{"formula": "AgY5Mg4", "sg": "P4/mmm, No. 123", "case": "Va_Y^{0} center (site 2 of 3), 40-atom cell, chemical potentials of the pure elements", "xc": "mBEEF", "remark": "doubtful: it includes the strain energy of another functional's geometry", "defect formation enthalpy ΔHf [eV]": 1.87}